Computed values

Crystal	Symmetry	Case	Theory	Remark	Result
YPdGeSi	Cmcm	(010) biaxial strain, ε = +1.5%	PBEsol	-	mean density of states in a window of roughly ±0.2 eV centred on EF 0.326 states/eV per atom; strain energy 1.990 meV/atom; mean in-plane stress σ∥ (positive = tensile) 1.272 GPa
CuBeSe2	I-42d	uniaxial [110] strain of +0.5%	PBEsol	-	volume per atom 18.3 A^3/atom
SrCoCuZn	R3m	-	r²SCAN	-	E_form 0.04 eV/atom
Sb4SeTe5	Imm2	-	HSE06	-	calculated VBM–CBM gap 0.00 eV
Zn8SeTe7	Pmm2	+3.6% shear strain between [100] and [001]	TPSSh	doubtful	optical constant k at λ = 193 nm 2.164
LaAgZn2	Fm-3m	-	PBEsol	-	c44 17.30 GPa; Poisson's ratio (Voigt–Reuss–Hill average) 0.386; longitudinal acoustic velocity (polycrystalline average) 3.536 km/s; polycrystalline transverse sound velocity 1.521 km/s; Debye temperature from elastic wave velocities 188.9 K
Ca2CoO3	C2/m	-	PET-OMat-S (machine-learned potential)	not the ground state	VRH shear modulus G 58.77 GPa; isotropic Young's modulus in the Voigt–Reuss–Hill (VRH) scheme 151.0 GPa; highest Γ-point phonon frequency of the simulation cell 498.9 cm⁻¹; Poisson's ratio (Voigt–Reuss–Hill average) 0.284; longitudinal acoustic velocity (polycrystalline average) 6.905 km/s; polycrystalline transverse sound velocity 3.789 km/s
Zr3Pd3Al2Ga	Amm2	-	MACE-MPA-0 (machine-learned potential)	doubtful: it relaxed to a cell whose proportions differ from the given one's by over 8%	E_form -0.76 eV/atom
ScCa2TaO6	Fm-3m	-	HSE06	-	density 5.193 g/cm^3; mean distance to the closest neighbouring atom 2.143 Å; length of lattice vector a 8.011 Å; avg. NN distance at the Ca site (12 neighbors) 2.833 Å
RbCuScF6	P312	-	rev-vdW-DF2	-	magnetization M 0.11 μ_B/atom
PdAl	P213	-	HSE06	-	calculated VBM–CBM gap 0.00 eV
PuGa	I4/mmm	-	LDA	doubtful: it relaxed to a cell whose proportions differ from the given one's by over 8%	volume per atom 18.7 A^3/atom